formula & space group & system & functional & volume [Å³ per atom] \\
\hline
CsNaMgPb & Ama2 & - & PET-MAD-S 1.6 (machine-learned potential) & 42.6 \\
stannite Ag2ZnSiSe4 & - & -0.5% biaxial strain parallel to (001) & DFT-HSE06 & 24.3 \\
SiPdGe & Pnma, no. 62 & - & DFT-PBEsol & 16.5 \\
C6H14S5 & C2 & at 3 GPa & DFT (LDA) & 8.9 \\
LuVPO & Pmma & - & r2SCAN+D3(BJ) & 16.7 \\
C2P2O6S2 & C2/c, no. 15 & under 6 GPa & rVV10 & 12.7 \\
TlSe-type InGaTe2 & - & ε_[100] = +3%, uniaxial & MACE-MPA-0 (machine-learned potential) & 31.8 \\
Pb5Sn2Se7 & Immm, no. 71 & Immm configuration, 29% heteroatomic pairs & GFN1-xTB (tight binding) & 24.9 \\